1. trigonal CoCl₂ in P3̄m1, no. 164, sheet, 3-layer slab: LDA (VWN)+U net spin moment 1.00 μB/atom
2. (010) orthorhombic Au₂Ag surface in Immm, no. 71, 10.2 Å thin film: PBEsol density of states N(E) averaged over approximately EF ± 0.2 eV 0.294 states/eV per atom
3. tetragonal Si₂CO₂ in I4̄m2, no. 119, sheet, 3-layer slab: PBE+D3(BJ) cleavage energy Ecl 0.39 J/m²
4. tetragonal SrLaCuBO₅ in P4bm, no. 100: PBEsol cell volume per atom 12.2 Å^3/atom